Simulation summary

Task: estimate the DFT-HSE06 result for a neutral Li interstitial in MgHgTe2 [P-4m2] (32-atom cell).
Answer: theoretical maximum bandgap in the neighbourhood of the Fermi energy 1.296 eV and theoretical HOMO-LUMO gap 0.000 eV

Q: What does HISS give for the (010) surface of monoclinic Y-Co-Ga compound Y4Co4Ga [C2/m] (film thickness 4.0 Å)?
A: The WF is 3.08 eV.

Q: What does r2SCAN+rVV10 give for tetragonal Ru-Pt-Ni-Al compound Ru2PtNiAl4 [P4mm]?
A: The electronic density of states near the Fermi level (within about 0.4 eV) is 0.397 states/eV per atom.

Task: estimate the DFT-r2SCAN result for the (11-20) surface of trigonal AlCNSi [P3m1] (film thickness 10.8 Å).
Answer: valence band maximum below the vacuum level 5.35 eV

Task: estimate the DD-r2SCANH result for a neutral O monovacancy in monoclinic BrCl2OTa [C2/m] (30 atoms/cell).
Answer: theoretical maximum bandgap in the neighbourhood of the Fermi energy 1.978 eV, theoretical HOMO-LUMO gap 1.824 eV, total spin moment per cell 2 μ_B and largest atomic spin magnetic moment 0.285 μ_B

Task: estimate the DFT-r2SCAN result for monoclinic Sr4Hf2Ti2O11 (strontium hafnium titanium oxide) [Pm].
Answer: electronic density of states near the Fermi level (within about 0.4 eV) 0.224 states/eV per atom and mixing energy relative to Sr4Ti4O11 and Sr4Hf4O11 in the Pmm2 structure 17.87 meV per atom

Q: What does DFT-HSE06 give for tetragonal ReSTe [I-4m2]?
A: The theoretical maximum bandgap in the neighbourhood of the Fermi energy is 0.574 eV and the theoretical HOMO-LUMO gap is 0.574 eV.

Task: estimate the r2SCAN+rVV10 result for a substitutional As impurity at the O site (2-fold site) in wolframite-type InO4V [P2/c] (site fraction 1/16) (remark: doubtful: it includes the strain energy of another functional's geometry).
Answer: substitution energy E_sub 4.76 eV

Task: estimate the PBEsol+D3 result for the (010) surface of orthorhombic CdMgSSe [Pmc21] (film thickness 21.5 Å).
Answer: conduction band minimum below the vacuum level 4.22 eV

Task: estimate the DFT-r2SCAN result for the (11-20) surface of trigonal GaIn2NSb2 [P3m1] (film thickness 4.1 Å).
Answer: conduction band minimum below the vacuum level 3.61 eV

Task: estimate the HISS result for monoclinic HgZnS2 (mercury zinc sulfide) [Cm].
Answer: theoretical band gap Eg 1.96 eV

Q: What does MGGAC give for Ba4HfZrO8 [Cmmm]?
A: The mh* (harmonic average over directions) is 1.631 mₑ.

Task: estimate the DFT (LDA) result for orthorhombic Sc-Fe-In compound ScFeIn5 [Pmmm].
Answer: electronic density of states near the Fermi level (within about 0.4 eV) 0.530 states/eV per atom and largest atomic spin magnetic moment 1.905 μ_B

Task: estimate the v2-sregTM result for a substitutional Li impurity at the Hg site in monoclinic MgHgSe2 (magnesium mercury selenide) [P21/m] (with 12.5% lithium).
Answer: theoretical maximum bandgap in the neighbourhood of the Fermi energy 0.754 eV and theoretical HOMO-LUMO gap 0.000 eV

Q: What does HSE06+D3 give for a free-standing 2D crystal of monoclinic BiSe2 (bismuth selenide) [C2/m] (3L)?
A: The conduction band minimum below the vacuum level is 3.80 eV.

Task: estimate the HISS result for hexagonal AsMn2Sb [P-6m2].
Answer: theoretical band gap Eg 0.00 eV

Q: What does DFT-PBEsol give for a neutral native Ga interstitial in tetragonal Ce-Ni-Ga compound Ce2NiGa10 [I4/mmm] (26 atoms/cell)?
A: The maximum atomic displacement in the host lattice is 0.183 angstrom.

Q: What does DFT-r2SCAN give for a neutral La monovacancy (next to 4 Cl and 2 In) in triclinic La4InCl5 (lanthanum indium chloride) [P-1] (30 atoms/cell)?
A: The mean radial displacement of the defect's first coordination shell (positive outward) is 0.051 angstrom and the maximum atomic displacement in the host lattice is 0.540 angstrom.

Task: estimate the BEEF-vdW result for cubic Sc6Sn2N (scandium tin nitride) [Fm-3m].
Answer: electronic density of states near the Fermi level (within about 0.4 eV) 1.111 states/eV per atom

Q: What does AM05 give for orthorhombic AgGaSTe [I212121]?
A: The E_f is -0.31 eV per atom.

Q: What does DFT-PBEsol give for a neutral Hf monovacancy (site 1 of 2) in a sheet of Hf3PtS8 (hafnium platinum sulfide) (vs. pure elements, 36 atoms/cell) (remark: doubtful)?
A: The formation energy E_f is 9.20 eV.

Q: What does r2SCAN+SOC give for the (101) surface of tetragonal Ba-Y-In compound BaY4In5 [P4/mmm] (film thickness 11.1 Å)?
A: The WF is 3.27 eV.

Q: What does r2SCAN+rVV10 give for a neutral Ca vacancy in Ca2Au4AgAl3 [P-4m2] (30-atom cell)?
A: The electronic density of states near the Fermi level (within about 0.4 eV) is 0.394 states/eV per atom.

Q: What does DFT-PBEsol give for triclinic V2Se3 (vanadium selenide) [P-1] (remark: not the ground state)?
A: The electronic density of states near the Fermi level (within about 0.4 eV) is 0.633 states/eV per atom, the spin polarization P close to the Fermi level is 10.77 % and the largest atomic spin magnetic moment is 1.510 μ_B.

Q: What does DFT (LDA) give for the (001) surface of monoclinic Zr2Nb2C3 (zirconium niobium carbide) [C2/m] (film thickness 16.0 Å)?
A: The WF is 3.27 eV.

Task: estimate the DFT-PBEsol result for a substitutional Zn impurity at the In site (site 2 of 3) in monoclinic InGaN2 (indium gallium nitride) [Pm] (site fraction 1/6).
Answer: substitution energy E_sub 1.03 eV

Q: What does DFT-r2SCAN give for neutral interstitial C in tetragonal GdPd2O4 (gadolinium palladium oxide) [I41/a] (vs. pure elements, 28 atoms/cell)?
A: The formation energy E_f is 1.74 eV.

Q: What does rMS-RPBEl give for a (110) film of TiAg2Al (about 8 Å thick)?
A: The WF is 4.10 eV.

Task: estimate the r2SCAN+SOC result for tetragonal Ta-Pt compound TaPt [P4/mmm].
Answer: V/N 16.1 Å3/atom

Q: What does DFT-HSE06 give for Si substituting for Sb (site 2 of 7) in InAl6Sb7 [R3m] (14.3% Si)?
A: The theoretical maximum bandgap in the neighbourhood of the Fermi energy is 0.889 eV and the theoretical HOMO-LUMO gap is 0.000 eV.

Q: What does DFT-PBEsol give for the (100) surface of Y2ZrCo2 [Immm] (7.5 Å film)?
A: The surface formation energy is 1.54 J/m^2.

Task: estimate the DFT-r2SCAN result for the (110) surface of tetragonal Hf-Ta-Mn compound HfTaMn2 [P4/mmm] (film thickness 4.3 Å) (remark: doubtful).
Answer: WF 4.33 eV